First-principles data

Calculations on RbK2MnCl6 (P21/c) with r2SCAN+U+rVV10 yield a Rb 4p orbital occupancy per atom of 6.0, an occupied Rb 4p band center relative to the valence band maximum of -9.25 eV, a K 3p orbital occupancy per atom of 6.0, an occupied K 3p band center relative to the valence band maximum of -11.81 eV, a Mn 3d orbital occupancy per atom of 5.0 and an occupied Mn 3d band center relative to the valence band maximum of -3.77 eV.

Calculations on triclinic InHg2RbBr8 (P-1, triclinic) with r2SCAN+rVV10 yield an In 5p orbital occupancy per atom of 1.5, a Br 4p orbital occupancy per atom of 5.5 and an occupied Br 4p band center relative to the valence band maximum of -1.54 eV.

Calculations on hexagonal Sn2Ni3Y (P-62m, hexagonal) with r²SCAN yield a Sn 5p orbital occupancy per atom of 3.1 and a DOS-weighted average of E − E_F over occupied Sn 5p states of -3.50 eV.

Calculations on orthorhombic Sn3AgBa2 (Fmmm, orthorhombic) with r²SCAN yield a Sn 5p orbital occupancy per atom of 3.4 and a DOS-weighted average of E − E_F over occupied Sn 5p states of -2.19 eV.

Calculations on tetragonal CuPr2BaO5 (P4/mbm, tetragonal) with r2SCAN+U yield a Ba 5p orbital occupancy per atom of 5.9, an occupied Ba 5p band center relative to the valence band maximum of -11.69 eV, a Pr 5d orbital occupancy per atom of 1.3, an occupied Pr 5d band center relative to the valence band maximum of -2.77 eV, a Cu 3d orbital occupancy per atom of 9.2 and an occupied Cu 3d band center relative to the valence band maximum of -4.05 eV.

With r²SCAN, we obtain for HfZrAu2Ga2 (P-6m2) a Ga 4s orbital occupancy per atom of 1.2, a DOS-weighted average of E − E_F over occupied Ga 4s states of -7.31 eV, a Ga 4p orbital occupancy per atom of 2.6 and a DOS-weighted average of E − E_F over occupied Ga 4p states of -3.39 eV.

With r²SCAN, we obtain for hexagonal GaVTiC (P-6m2, hexagonal) a Ga 4p orbital occupancy per atom of 2.3, a DOS-weighted average of E − E_F over occupied Ga 4p states of -3.12 eV, a C 2p orbital occupancy per atom of 3.3 and a DOS-weighted average of E − E_F over occupied C 2p states of -4.16 eV.

Calculations on orthorhombic Sc4YS5 (Immm, orthorhombic) with r²SCAN yield an Y 4d orbital occupancy per atom of 2.3, a Sc 3d orbital occupancy per atom of 2.0, a DOS-weighted average of E − E_F over occupied Sc 3d states of -3.53 eV, a S 3p orbital occupancy per atom of 4.7 and a DOS-weighted average of E − E_F over occupied S 3p states of -5.65 eV.

Calculations on tetragonal CrCoNiO4 (P4_122, tetragonal) with r2SCAN+U yield a Ni 3d orbital occupancy per atom of 8.2, an occupied Ni 3d band center relative to the valence band maximum of -3.34 eV, a Co 3d orbital occupancy per atom of 6.9, an occupied Co 3d band center relative to the valence band maximum of -5.04 eV, a Cr 3d orbital occupancy per atom of 4.1 and an occupied Cr 3d band center relative to the valence band maximum of -2.67 eV.

With r2SCAN+rVV10, we obtain for orthorhombic AuSbO4 (Cmmm, orthorhombic) an O 2p orbital occupancy per atom of 5.0 and an occupied O 2p band center relative to the valence band maximum of -3.24 eV.

Calculations on tetragonal Ni12Ti3Sb (P4/mmm, tetragonal) with r²SCAN yield a Ti 3d orbital occupancy per atom of 2.9, a DOS-weighted average of E − E_F over occupied Ti 3d states of -3.03 eV, a Ni 3d orbital occupancy per atom of 8.9, a DOS-weighted average of E − E_F over occupied Ni 3d states of -2.33 eV, a Sb 5s orbital occupancy per atom of 1.6 and a DOS-weighted average of E − E_F over occupied Sb 5s states of -11.16 eV.

With r²SCAN, we obtain for Pt2MnAl (I4/mmm) a Pt 5d orbital occupancy per atom of 9.1, a DOS-weighted average of E − E_F over occupied Pt 5d states of -4.09 eV, a Mn 3d orbital occupancy per atom of 5.5, a DOS-weighted average of E − E_F over occupied Mn 3d states of -3.49 eV, an Al 3p orbital occupancy per atom of 2.4 and a DOS-weighted average of E − E_F over occupied Al 3p states of -4.68 eV.

With r²SCAN, we obtain for tetragonal GaCo2MnN (P4/mmm, tetragonal) a Mn 3d orbital occupancy per atom of 5.6, a DOS-weighted average of E − E_F over occupied Mn 3d states of -3.00 eV, a Co 3d orbital occupancy per atom of 7.8, a DOS-weighted average of E − E_F over occupied Co 3d states of -2.20 eV, a Ga 4s orbital occupancy per atom of 1.3 and a DOS-weighted average of E − E_F over occupied Ga 4s states of -7.91 eV.

Calculations on hexagonal La2OSeF2 (P6_3/m, hexagonal) with r²SCAN yield a La 5d orbital occupancy per atom of 1.2, an occupied La 5d band center relative to the valence band maximum of -3.29 eV, a La 4f orbital occupancy per atom of 0.2, an occupied La 4f band center relative to the valence band maximum of -2.34 eV, an O 2p orbital occupancy per atom of 4.7 and an occupied O 2p band center relative to the valence band maximum of -2.48 eV.

Calculations on hexagonal NH6FeP2O6 (P6_3mc, hexagonal) with r2SCAN+U+rVV10 yield a N 2p orbital occupancy per atom of 4.2, an occupied N 2p band center relative to the valence band maximum of -7.44 eV, a H 1s orbital occupancy per atom of 0.6, an occupied H 1s band center relative to the valence band maximum of -5.80 eV, a Fe 3d orbital occupancy per atom of 5.6 and an occupied Fe 3d band center relative to the valence band maximum of -5.90 eV.

With r2SCAN+U+rVV10, we obtain for triclinic CuRbSbCl6 (P1, triclinic) a Sb 5p orbital occupancy per atom of 2.0, a Cl 3p orbital occupancy per atom of 5.5 and an occupied Cl 3p band center relative to the valence band maximum of -2.00 eV.